1. orthorhombic Y-124 in Cmmm, no. 65: DFT (r2SCAN) shear elastic modulus 51 GPa, Young's modulus of elasticity 133 GPa
2. alpha-V2O5 in Pmmn: r²SCAN+U shear elastic modulus 35 GPa, Young's modulus of elasticity 88 GPa
3. tetragonal lead tellurite in P41, no. 76: DFT (r2SCAN) shear elastic modulus 21 GPa, Young's modulus of elasticity 53 GPa
4. hexagonal ScRbO2 in P63/mmc, no. 194: DFT (r2SCAN) shear elastic modulus 63 GPa, Young's modulus of elasticity 158 GPa
5. La5Te5S2 in C2/m: r²SCAN+rVV10 shear elastic modulus 24 GPa, Young's modulus of elasticity 62 GPa
6. Sm2C2Te in C2/c: DFT (r2SCAN) shear elastic modulus 35 GPa, Young's modulus of elasticity 91 GPa
7. ZrTe3 in P21/m: r²SCAN+D4 shear elastic modulus 17 GPa, Young's modulus of elasticity 42 GPa
8. monoclinic Ti7Al2O15 in C2/m, no. 12: DFT (r2SCAN) shear elastic modulus 95 GPa, Young's modulus of elasticity 249 GPa
9. monoclinic Ti2ScN2 in C2/m, no. 12: DFT (r2SCAN) shear elastic modulus 125 GPa, Young's modulus of elasticity 307 GPa
10. tetragonal InZn4Cu15 in P4/mmm, no. 123: DFT (r2SCAN) shear elastic modulus 48 GPa, Young's modulus of elasticity 129 GPa
11. orthorhombic La2Ba2Se5 in Cmcm, no. 63: r²SCAN+rVV10 shear elastic modulus 18 GPa, Young's modulus of elasticity 48 GPa
12. B2 CdDy: DFT (r2SCAN) shear elastic modulus 30 GPa, Young's modulus of elasticity 77 GPa